H at the Σ3 (111) symmetric tilt boundary about [1-10] in bcc Mo, interstitial, 2.91 solute atoms/nm² by r2SCAN + Landauer transport (remark: this method missed its lab check on pure metals' clean boundaries) => solute contribution to the specific grain boundary resistance 0.082 fΩ m², specific resistance 0.865 fΩ m², mean electron reflection probability 51.2 %, area-normalized Landauer conductance 0.5912 ×10¹⁵ S/m²
silicon at a Σ5 coincidence-site-lattice symmetric tilt boundary in fcc Cu, (210) plane and [001] tilt axis, substituted for Cu, areal solute concentration 3.5 atoms/nm² by LAK + Landauer transport (remark: the same calculation in r2SCAN missed its lab check on pure metals' clean boundaries; the solute changed the boundary's structure; may not be converged) => solute contribution to the specific grain boundary resistance 0.248 fΩ m², specific resistance 0.393 fΩ m², mean electron reflection probability 31.2 %, area-normalized Landauer conductance 0.7943 ×10¹⁵ S/m²
Mg at the symmetric tilt GB in hcp Ru with boundary plane (10-11) and tilt axis [1-210], substituted for Ru, areal solute concentration 1.52 atoms/nm² by r2SCAN + Landauer transport (remark: this method missed its lab check on pure metals' clean boundaries; may not be converged) => solute contribution to the specific grain boundary resistance 0.202 fΩ m², specific resistance 0.486 fΩ m², mean electron reflection probability 44.1 %, area-normalized Landauer conductance 0.9078 ×10¹⁵ S/m²
silver on the Ni sublattice at the Σ3 (112)[1-10] symmetric tilt grain boundary in NiAl with the CsCl structure, number of solute atoms per unit GB area = 2.49 nm⁻² by PBEsol + Landauer transport (remark: the same calculation in r2SCAN missed its lab check on pure metals' clean boundaries; may not be converged) => solute contribution to the specific grain boundary resistance 0.009 fΩ m², specific resistance 0.289 fΩ m², mean electron reflection probability 23.3 %, area-normalized Landauer conductance 0.8053 ×10¹⁵ S/m²